Calculated properties

SrMg2In6 (Immm) by r2SCAN → small-sphere absorption in water over the 400–700 nm range 10 μm²/μm³, small-sphere absorption in water over the 700–1350 nm range 4.3 μm²/μm³
Li1 S4 Y3 (Pm3̄m) by r2SCAN → small-sphere absorption in water over the 400–700 nm range 24 μm²/μm³, small-sphere absorption in water over the 700–1350 nm range 26 μm²/μm³
Sc2Mg (I4/mmm) by r2SCAN → small-sphere absorption in water over the 400–700 nm range 24 μm²/μm³, small-sphere absorption in water over the 700–1350 nm range 6.1 μm²/μm³
Ga1 Hf2 Ir1 (P2₁/m) by r2SCAN → small-sphere absorption in water over the 400–700 nm range 14 μm²/μm³, small-sphere absorption in water over the 700–1350 nm range 4.9 μm²/μm³
YPd4GaAl2 (R-3m) by r2SCAN → small-sphere absorption in water over the 400–700 nm range 32 μm²/μm³, small-sphere absorption in water over the 700–1350 nm range 3.2 μm²/μm³
PdPt4Cu (P4/mmm) by r2SCAN → small-sphere absorption in water over the 400–700 nm range 13 μm²/μm³, small-sphere absorption in water over the 700–1350 nm range 2.3 μm²/μm³
Ge3 Pd2 Sr3 (Cmcm) by r2SCAN → small-sphere absorption in water over the 400–700 nm range 26 μm²/μm³, small-sphere absorption in water over the 700–1350 nm range 7.7 μm²/μm³
Ge2 Pd1 Pt2 Y1 (P3̄m1) by r2SCAN → small-sphere absorption in water over the 400–700 nm range 23 μm²/μm³, small-sphere absorption in water over the 700–1350 nm range 3.8 μm²/μm³
Bi1 Pd2 Y1 (Pmmn) by r2SCAN → small-sphere absorption in water over the 400–700 nm range 17 μm²/μm³, small-sphere absorption in water over the 700–1350 nm range 4.2 μm²/μm³
La4 S3 Se1 (Pm3̄m) by r2SCAN+rVV10 → small-sphere absorption in water over the 400–700 nm range 45 μm²/μm³, small-sphere absorption in water over the 700–1350 nm range 12 μm²/μm³
Au4 Ba3 Ga4 (Immm) by r2SCAN → small-sphere absorption in water over the 400–700 nm range 31 μm²/μm³, small-sphere absorption in water over the 700–1350 nm range 5.4 μm²/μm³
ScHf3Fe4 (R-3m) by r2SCAN → small-sphere absorption in water over the 400–700 nm range 9.5 μm²/μm³, small-sphere absorption in water over the 700–1350 nm range 3.3 μm²/μm³
Au2 Pd1 Zn7 (P3m1) by r2SCAN → small-sphere absorption in water over the 400–700 nm range 17 μm²/μm³, small-sphere absorption in water over the 700–1350 nm range 1.4 μm²/μm³
Ag1 Cu3 Ga4 Sr2 (P4̄m2) by r2SCAN → small-sphere absorption in water over the 400–700 nm range 31 μm²/μm³, small-sphere absorption in water over the 700–1350 nm range 3.8 μm²/μm³
Ga2 Ta2 Zr1 (P4/mbm) by r2SCAN → small-sphere absorption in water over the 400–700 nm range 13 μm²/μm³, small-sphere absorption in water over the 700–1350 nm range 6.5 μm²/μm³
Ca1 P1 Pt1 (I4₁md) by r2SCAN → small-sphere absorption in water over the 400–700 nm range 20 μm²/μm³, small-sphere absorption in water over the 700–1350 nm range 12 μm²/μm³
Mg3 Sn2 Zn1 (Ibam) by r2SCAN → small-sphere absorption in water over the 400–700 nm range 6.2 μm²/μm³, small-sphere absorption in water over the 700–1350 nm range 4.5 μm²/μm³
Ni2 Y1 Zn2 (I4/mmm) by r2SCAN → small-sphere absorption in water over the 400–700 nm range 21 μm²/μm³, small-sphere absorption in water over the 700–1350 nm range 4.5 μm²/μm³
La2YScO (P4/mmm) by r2SCAN+rVV10 → small-sphere absorption in water over the 400–700 nm range 21 μm²/μm³, small-sphere absorption in water over the 700–1350 nm range 5.4 μm²/μm³
As4 Co1 Ni1 (P2/m) by r2SCAN → small-sphere absorption in water over the 400–700 nm range 8.3 μm²/μm³, small-sphere absorption in water over the 700–1350 nm range 3.3 μm²/μm³
Ga2 Sr1 Zn3 (C2/m) by r2SCAN → small-sphere absorption in water over the 400–700 nm range 12 μm²/μm³, small-sphere absorption in water over the 700–1350 nm range 4.8 μm²/μm³
Ag2 Ca1 Sr1 (P4/mmm) by r2SCAN → small-sphere absorption in water over the 400–700 nm range 37 μm²/μm³, small-sphere absorption in water over the 700–1350 nm range 11 μm²/μm³
In2 Li1 Pt1 (Fm3̄m) by r2SCAN → small-sphere absorption in water over the 400–700 nm range 18 μm²/μm³, small-sphere absorption in water over the 700–1350 nm range 7.8 μm²/μm³
Ir1 Mg3 Y4 (P4/mmm) by r2SCAN → small-sphere absorption in water over the 400–700 nm range 21 μm²/μm³, small-sphere absorption in water over the 700–1350 nm range 7.5 μm²/μm³
Ca1 In4 Rh1 (Pmma) by r2SCAN → small-sphere absorption in water over the 400–700 nm range 13 μm²/μm³, small-sphere absorption in water over the 700–1350 nm range 3.1 μm²/μm³
Al3 Cu4 La2 Zn1 (P4̄m2) by r2SCAN → small-sphere absorption in water over the 400–700 nm range 24 μm²/μm³, small-sphere absorption in water over the 700–1350 nm range 5.1 μm²/μm³
LaAuCd2 (Cmcm) by r2SCAN → small-sphere absorption in water over the 400–700 nm range 16 μm²/μm³, small-sphere absorption in water over the 700–1350 nm range 4.9 μm²/μm³
Ba1 In11 Mg1 (C2/m) by r2SCAN → small-sphere absorption in water over the 400–700 nm range 6.5 μm²/μm³, small-sphere absorption in water over the 700–1350 nm range 1.7 μm²/μm³
Ge1 Li2 Pd3 (P3̄m1) by r2SCAN → small-sphere absorption in water over the 400–700 nm range 25 μm²/μm³, small-sphere absorption in water over the 700–1350 nm range 4.9 μm²/μm³
Ga4 Ir3 Sr2 Zn1 (P4̄m2) by r2SCAN → small-sphere absorption in water over the 400–700 nm range 19 μm²/μm³, small-sphere absorption in water over the 700–1350 nm range 5.2 μm²/μm³
Al1 Ga1 (C2/m) by r2SCAN → small-sphere absorption in water over the 400–700 nm range 1.7 μm²/μm³, small-sphere absorption in water over the 700–1350 nm range 0.54 μm²/μm³
Mn1 Ru1 Si1 V1 (F4̄3m) by r2SCAN → small-sphere absorption in water over the 400–700 nm range 6.4 μm²/μm³, small-sphere absorption in water over the 700–1350 nm range 0.70 μm²/μm³